Simulation summary

We ran LAK on r2SCAN geometries on an H atom (neighbours Ga at 1.65 Å (which has 4 O), In at 1.96 Å (5 O); nearest O at 2.48 and 2.50 Å) at interstitial H (charge -1; as H on metal; nearest metals Ga at 1.6 Å, In at 2.0 Å, Ga at 2.9 Å, Ga at 3.1 Å and Ga at 3.1 Å) in low-density a-InGaZnO4 model with ρ = 5.24 g·cm⁻³ (remark: such values missed their lab check, which had only other elements; a learned potential made the glass; usually not the lowest form at this charge) and found that its electric quadrupole coupling constant C_Q of the ²H nucleus is 0.083 MHz and its quadrupolar asymmetry parameter ηQ is 0.10.